First-principles data

| crystal | space group | theory | colour CIELAB (L*) | colour CIELAB (a*) | colour CIELAB (b*) | colour CIELAB (C*) |
|---|---|---|---|---|---|---|
| La₂Cu₅Zn | Cmcm | DFT-r2SCAN | 80 | 5 | 5 | 7 |
| Sr₂Zn₃Al₄Sn | P4̄m2 | DFT-r2SCAN | 81 | 2 | -3 | 4 |